B3LYP-D4/C-PCM gives the third intermediate in the aqueous cleavage of the Si-O bond of SiF3-OZr(OH)3 (a cluster model of a silicate of Zr) by HF2⁻ (3 further explicit waters, etchant at 1 mol/L, associative path; at this point: adduct) a length of the Si–O bond to the leaving group of 1.825 Å. r²SCAN+rVV10 predicts that zinc blende ZnO with Na on 4.17% of the cation sites and B on 4.17% of the cation sites (stress-free, one quasi-random Zn44Na2B2O48 cell) has an O effective coordination number of 3.5 and a mean bond length at O sites of 1.887 Å. r²SCAN gives the (C_Si + S_C) complex in 4H-SiC (minimum-energy configuration at every charge state) (remark: not checked against measurements) a lowest eigenvalue of the elastic dipole tensor in charge state 0 (positive for lattice expansion) of -3.7 eV, an intermediate eigenvalue of the elastic dipole tensor in charge state 0 (positive for lattice expansion) of -2.8 eV and a P1 in the 0 charge state (elastic dipole principal values ordered P1 ≥ P2 ≥ P3, positive for dilatation of the crystal) of 14.6 eV. a mean-field microkinetic model on r²SCAN+rVV10//rev-vdW-DF2 (worse than guessing on published processes) predicts that thermal ALD of CuAl2 on Al/Cu-terminated θ-CuAl2(101) from Cu(acac)2, then AlH3(N(CH3)3) (doses: 10 Pa for 2 s then 100 Pa for 10 s, with 5 s purges, acac: acetylacetonate) (remark: this model missed its lab check; growth from the precursor alone may be false; the precursor already loosens a ligand as it lands; the model has no sink for the precursor's carbon, so any that stays limits growth; saturation is unsure, as dense layers rebuild the surface; the cycles deposit an excess of the co-reactant's metal, off the film's composition, with solid Al2O3 favoured; the co-reactant alone keeps depositing its own metal; not yet steady) has a net Al gain per ALD cycle at a substrate temperature of 200 °C of 270000 atoms/nm², a net Cu gain per ALD cycle at a substrate temperature of 200 °C of 0.33 atoms/nm², a net Al gain per ALD cycle at a substrate temperature of 400 °C of 1e+07 atoms/nm² and a net Cu gain per ALD cycle at a substrate temperature of 400 °C of 0.60 atoms/nm². LAK on r²SCAN geometries gives an O atom (bonded to 1 In, 1 Ga and 1 Zn; 3.94 Å from the defect) at an O vacancy (charge 0; the missing O was bonded to 1 In and 2 Ga; nearest metals Ga at 1.7 Å, Ga at 1.8 Å, In at 2.6 Å, In at 3.2 Å and Zn at 3.5 Å) in amorphous oxide with a metal composition of In:Ga:Zn = 2:3:1 (remark: such values missed their lab check; a learned potential made the glass) an electric quadrupole coupling constant C_Q of the O-17 nucleus of -3.73 MHz. PBE0-D3(BJ)//ωB97X-D3(BJ) predicts that the gas-phase formation of PtBrF₅ and HF from PtF₆ and HBr by protonolysis (remark: the same calculation in ωB97M-V missed its lab check on activation energies; strong spin-orbit coupling is left out) has an enthalpy change from the isolated reactants to the transition state of step 2 of 2 on the S = 1 surface at 298 K of -51.1 kJ/mol. optB88-vdW//rev-vdW-DF2 predicts that Co(acac)2 adsorbed on Si-terminated CoSi2(111) precovered with 4.0 CH3 per nm² (1.49 nm² cell, acac: acetylacetonate) (remark: the same calculation in rev-vdW-DF2 missed its lab check on clean surfaces; the surface itself rearranges; it binds differently on the clean surface) has an adsorption energy penalty vs. the clean surface (positive = weaker binding) of 0.47 eV. r²SCAN+rVV10 gives a gain peak (mostly the C-C stretch of CH bonded to two C and Ru) in the infrared difference spectrum (after less before, reacting groups only, field normal to the surface, 20 cm-1 line width) of the step RuCp2 → Ru(C5H5)* + C5H5* on clean Ru(0001) surface (A_cell = 1.0 nm²) (remark: not checked against measurements; the product may have lower forms) an IR intensity gain per cell, expressed as a single line of equal peak height of 3.5 km/mol.